{"compound": "orpiment (As2S3)", "space_group": "P21/c", "method": "r2SCAN+rVV10", "density [g/cm³]": 3.46, "energy above competing phases [meV/atom]": -27, "cohesive energy [eV/atom]": 3.24, "experimental value": "density = 3.49 g/cm³ (orpiment, from X-ray cell); As2S3 (phase not stated): cohesive energy = 3.32 eV per atom (heats of formation)"}
{"compound": "Ir4Ga8Si", "space_group": "Cmce", "method": "DFT (r2SCAN)", "density [g/cm³]": 11.13, "energy above competing phases [meV/atom]": -16, "cohesive energy [eV/atom]": 4.81}
{"compound": "lead metaniobate", "space_group": "#147", "method": "hybrid DFT (HSE06)", "computed least direct gap [eV]": 4.21}
{"compound": "alpha-Mg3Bi2", "space_group": "P-3m1", "method": "hybrid DFT (HSE06)", "remark": "without spin-orbit coupling", "computed band gap [eV]": 0.24, "experimental value": "Mg3Bi2 (amorphous): optical gap = 0.26 eV (film, 85 K, as deposited, unannealed, optical absorption)"}
{"compound": "ZnPtO2", "space_group": "#115", "system": "temperature: 300", "method": "hybrid DFT (HSE06)", "lattice thermal conductivity along c at 300 K by the Boltzmann equation in HSE06 [W/(m K)]": 22.03}
{"compound": "digallium pentatelluride", "space_group": "#87", "method": "r2SCAN+rVV10", "volume [Å³/atom]": 31.4}
{"compound": "TaTc", "space_group": "#221", "system": "(211) surface plane", "method": "DFT (r2SCAN)", "surface energy [J/m2]": 3.42}
{"compound": "Cr3Rh2O12", "space_group": "#14", "method": "r2SCAN+U", "density [g/cm³]": 3.91, "energy above competing phases [meV/atom]": 44}